Computed values

rhombohedral lithium metaniobate (R3c, no. 161), structure type LiNbO3, shear plane (11-20), shear direction [1-100], other σij = 0 | r²SCAN | d(Nb–O) of the most stretched bond at shear strain γ = 0% 2.135 Å | d(Nb–O) of the most stretched bond at shear strain γ = 1.4% 2.158 Å | d(Nb–O) of the most stretched bond at shear strain γ = 3.5% 2.194 Å | d(Nb–O) of the most stretched bond at shear strain γ = 7% 2.261 Å | d(Nb–O) of the most stretched bond at shear strain γ = 10.5% 2.342 Å | d(Nb–O) of the most stretched bond at shear strain γ = 14% 2.452 Å